Calculated properties

compound; symmetry; system; theory; remark; result
F5PdTl2; P4/mmm; neutral Pd_i, 32-atom host supercell; SCAN; -; density of states within about 0.4 eV of the Fermi energy 0.195 states/eV per atom
2H-Au; -; Zn_Au, substituted fraction x = 1/36; OFR2; -; density of states within about 0.4 eV of the Fermi energy 0.312 states/eV per atom
Nb3Se4; P63/m; -; r²SCAN; -; density of states within about 0.4 eV of the Fermi energy 0.409 states/eV per atom
Co7Rh4Ru3; P3m1; Cu_Rh (site 4 of 4), 25% Cu substitution; optB86b-vdW; -; "density of states within about 0.4 eV of the Fermi energy 1.172 states/eV per atom; spin polarization near E_F -15.67 %; total spin magnetic moment of the cell 11.14 Bohr magnetons; largest on-site spin moment 1.698 Bohr magnetons"
AgAl3Ba2Zn4; P-4m2; neutral V_Ag, 40-atom host supercell; r²SCAN; -; density of states within about 0.4 eV of the Fermi energy 0.481 states/eV per atom
Pt2CuAl; Pmmm; neutral Pt vacancy, 32-atom cell; PBEsol; -; density of states within about 0.4 eV of the Fermi energy 0.270 states/eV per atom
N4UW; P4/mmm; -; PBEsol; -; "density of states within about 0.4 eV of the Fermi energy 0.418 states/eV per atom; mixing energy relative to UN2 and WN2 in the Fm-3m structure 75.52 meV per atom"
L21 InPd2Tm; -; -; LDA+U; -; "density of states within about 0.4 eV of the Fermi energy 1.485 states/eV per atom; spin polarization near E_F -66.68 %; largest on-site spin moment 1.526 Bohr magnetons"
Co2CrGa; Fm-3m; Fe_Cr, substituted fraction x = 1/8; r²SCAN; -; "density of states within about 0.4 eV of the Fermi energy 0.821 states/eV per atom; spin polarization near E_F 43.66 %; total spin magnetic moment of the cell 27.13 Bohr magnetons; largest on-site spin moment 2.964 Bohr magnetons"
Ba2Cu4Zn5; C2/m; Pt_Cu (next to 2 Cu and 4 Zn), 25% Pt substitution; r2SCAN+SOC; -; density of states within about 0.4 eV of the Fermi energy 0.411 states/eV per atom
Sc3Zr3FeBi2; P-62m; neutral Sc-on-Zr antisite, 27-atom cell; MGGAC; doubtful: the cells may differ in a second way, such as a distortion that only some of them made, so their differences needn't come from the stated change; density of states within about 0.4 eV of the Fermi energy 0.833 states/eV per atom
AgSnZnZr; Pmmm; Hf_Zr, substituted fraction x = 1/8; HSE06; -; density of states within about 0.4 eV of the Fermi energy 0.288 states/eV per atom